* reaction Ti(HN(CH3)2)(N(CH3)2)2CpN* → Ti(N(CH3)2)2CpN* + HN(CH3)2* on N/Ti-terminated TiN(100): r2SCAN+rVV10//rev-vdW-DF2 (remark: this method puts whole depositions too far uphill) energy of reaction with all species adsorbed separately -1.37 eV